## InBr2I in P63/mmc
PBEsol results
remark: doubtful
static permittivity: 12.9

## Hf₂RuCu in Fm-3m, cubic
HSE06 results
computed band gap: 0.00 eV

## Li2O in P42/mnm
PBEsol results
lattice constant a: 4.288 Å
lattice constant c: 3.065 Å
density: 1.760 g/cm³
mean distance to the nearest neighbour: 1.890 Å
shortest distance from O to its first shell of neighbours: 1.890 Å
longest distance from O to its first shell of neighbours: 1.911 Å
expt.: Li2O (Fm-3m): density 2013 kg/m³ (298 K)

## monoclinic gallium(III) selenide, -0.8% biaxial strain in the (001) plane
r2SCAN results
static permittivity: 10.5